First-principles data

monoclinic Sn3IrCa3 (C2/m, monoclinic) by r2SCAN → N(EF) with SOC 0.48 per eV per atom
orthorhombic AuV2Ti (Ama2, orthorhombic) by r2SCAN → N(EF) with SOC 0.84 per eV per atom
cubic Be13Th (Fm-3c, cubic) by r2SCAN → N(EF) with SOC 0.17 per eV per atom
rhombohedral GaIrNiBa (R3m, rhombohedral) by r2SCAN → N(EF) with SOC 0.90 per eV per atom
monoclinic Pt6B (C2/c, monoclinic) by r2SCAN → N(EF) with SOC 0.85 per eV per atom, cohesive energy with SOC 5.38 eV/atom
tetragonal AuPt4Sc5 (P4/mmm, tetragonal) by r2SCAN → N(EF) with SOC 0.53 per eV per atom
cubic NbTaBa2O6 (Fm-3m, cubic) by r2SCAN → N(EF) with SOC 0.28 per eV per atom
tetragonal PtPdSr4 (I41/amd, tetragonal) by r2SCAN → N(EF) with SOC 0.09 per eV per atom
hexagonal Sn2NiNb6 (P-62m, hexagonal) by r2SCAN → N(EF) with SOC 0.60 per eV per atom
NiIrZn2 (Fm-3m) by r2SCAN → N(EF) with SOC 0.38 per eV per atom, cohesive energy with SOC 3.71 eV/atom
hexagonal Re5Dy12C15 (P-62m, hexagonal) by r2SCAN → N(EF) with SOC 0.29 per eV per atom
orthorhombic In2Au3Si (Cmcm, orthorhombic) by r2SCAN → N(EF) with SOC 0.26 per eV per atom
hexagonal NiY2Sb2 (P63/mmc, hexagonal) by r2SCAN → N(EF) with SOC 0.20 per eV per atom
tetragonal Ir2ScSi2 (I4/mmm, tetragonal) by r2SCAN → N(EF) with SOC 0.38 per eV per atom, cohesive energy with SOC 6.25 eV/atom
tetragonal InZrHf2 (I4/mmm, tetragonal) by r2SCAN → N(EF) with SOC 0.90 per eV per atom
Pt7Cu3 (C2/m) by r2SCAN → N(EF) with SOC 0.77 per eV per atom, cohesive energy with SOC 4.89 eV/atom
Y3PtIn3Sn2 (P-62m) by r2SCAN → N(EF) with SOC 0.49 per eV per atom
HfPt2Ag (P4/mmm) by r2SCAN → N(EF) with SOC 0.25 per eV per atom
monoclinic Co3YRa2O7 (P2/m, monoclinic) by r2SCAN+U → N(EF) with SOC 0.07 per eV per atom
monoclinic Pt6FeW (C2/m, monoclinic) by r2SCAN → N(EF) with SOC 0.64 per eV per atom, cohesive energy with SOC 5.64 eV/atom
orthorhombic Sn2FeMg (Cmcm, orthorhombic) by r2SCAN → N(EF) with SOC 0.48 per eV per atom
AuTl5Sb2 (R-3m) by r2SCAN+rVV10 → N(EF) with SOC 0.42 per eV per atom
orthorhombic AuPd3 (Imm2, orthorhombic) by r2SCAN → N(EF) with SOC 1.19 per eV per atom
hexagonal Sn2Al3CuY3 (P-62m, hexagonal) by r2SCAN → N(EF) with SOC 0.38 per eV per atom